## Zr2VRh (space group P4/mmm, #123)
r2SCAN results
wavelength (dip in reflectance): 430 nm
reflectance (dip in reflectance): 45 %

## Sr2Zn2In (space group Cmmm, #65)
r2SCAN results
wavelength (dip in reflectance): 510 nm
reflectance (dip in reflectance): 45 %

## Y4InCBi (space group Cmcm, #63)
r2SCAN results
wavelength (dip in reflectance): 520 nm
reflectance (dip in reflectance): 38 %

## Zr2Au (space group I4/mmm)
r2SCAN results
wavelength (dip in reflectance): 520 nm
reflectance (dip in reflectance): 55 %

## Ti4InAsN2 (space group P-6m2, #187)
r2SCAN results
wavelength (dip in reflectance): 480 nm
reflectance (dip in reflectance): 48 %

## Ti2SeS3 (space group R-3m, #166)
r2SCAN+rVV10 results
wavelength (dip in reflectance): 440 nm
reflectance (dip in reflectance): 21 %

## SrCu2Zn9 (space group I41/amd)
r2SCAN results
wavelength (dip in reflectance): 620 nm
reflectance (dip in reflectance): 66 %

## ScIrGa (space group Pnma)
r2SCAN results
wavelength (dip in reflectance): 550 nm
reflectance (dip in reflectance): 50 %

## Ba2Au4Ge5 (space group Fmmm, #69)
r2SCAN results
wavelength (dip in reflectance): 450 nm
reflectance (dip in reflectance): 49 %

## MnCr2MoO8 (space group Cmmm)
r2SCAN+U results
wavelength (dip in reflectance): 420 nm
reflectance (dip in reflectance): 20 %

## SrNi4C2 (space group Cmmm, #65)
r2SCAN results
wavelength (dip in reflectance): 570 nm
reflectance (dip in reflectance): 44 %

## Sr2AuIn7 (space group P4mm, #99)
r2SCAN results
wavelength (dip in reflectance): 520 nm
reflectance (dip in reflectance): 61 %

## SrPd2Ga3 (space group P6/mmm, #191)
r2SCAN results
wavelength (dip in reflectance): 480 nm
reflectance (dip in reflectance): 44 %

## Mg5Ag4Ge (space group P4/mmm)
r2SCAN results
wavelength (dip in reflectance): 660 nm
reflectance (dip in reflectance): 75 %

## NiAs-type CrTe (space group P63/mmc)
r2SCAN results
wavelength (dip in reflectance): 560 nm
reflectance (dip in reflectance): 19 %

## SrPdP (space group I41md)
r2SCAN results
wavelength (dip in reflectance): 410 nm
reflectance (dip in reflectance): 30 %

## BaPt2O4 (space group I41/a, #88)
r2SCAN results
wavelength (dip in reflectance): 630 nm
reflectance (dip in reflectance): 3 %

## Ti2FeRh (space group Fm-3m, #225)
r2SCAN results
wavelength (dip in reflectance): 440 nm
reflectance (dip in reflectance): 48 %

## CaRuRhP2 (space group I-4m2, #119)
r2SCAN results
wavelength (dip in reflectance): 610 nm
reflectance (dip in reflectance): 48 %

## ScTi2N2 (space group Immm, #71)
r2SCAN results
wavelength (dip in reflectance): 570 nm
reflectance (dip in reflectance): 42 %

## Mg5InGa4 (space group P4/mmm)
r2SCAN results
wavelength (dip in reflectance): 520 nm
reflectance (dip in reflectance): 45 %

## Ca2CuZn (space group Amm2)
r2SCAN results
wavelength (dip in reflectance): 580 nm
reflectance (dip in reflectance): 65 %

## TiBi4 (space group Ibam)
r2SCAN+rVV10 results
wavelength (dip in reflectance): 480 nm
reflectance (dip in reflectance): 58 %

## AuSn4Te5 (space group I4/mmm, #139)
r2SCAN+rVV10 results
wavelength (dip in reflectance): 480 nm
reflectance (dip in reflectance): 67 %

## HfNiPtIn (space group F-43m, #216)
r2SCAN results
wavelength (dip in reflectance): 520 nm
reflectance (dip in reflectance): 38 %

## CaYIn4O8 (space group R3m, #160)
r2SCAN results
wavelength (dip in reflectance): 570 nm
reflectance (dip in reflectance): 3 %

## TiAlSb (space group I4/mmm, #139)
r2SCAN results
wavelength (dip in reflectance): 520 nm
reflectance (dip in reflectance): 42 %

## LaPtAl5 (space group P4/mmm)
r2SCAN results
wavelength (dip in reflectance): 580 nm
reflectance (dip in reflectance): 49 %

## Ti2RhPd (space group P4/mmm, #123)
r2SCAN results
wavelength (dip in reflectance): 480 nm
reflectance (dip in reflectance): 48 %

## La3YP4 (space group Cmmm)
r2SCAN+rVV10 results
wavelength (dip in reflectance): 490 nm
reflectance (dip in reflectance): 30 %

## Zn3Al5 (space group P4/mmm, #123)
r2SCAN results
wavelength (dip in reflectance): 670 nm
reflectance (dip in reflectance): 80 %

## CaCuAgSi2 (space group I-4m2, #119)
r2SCAN results
wavelength (dip in reflectance): 550 nm
reflectance (dip in reflectance): 35 %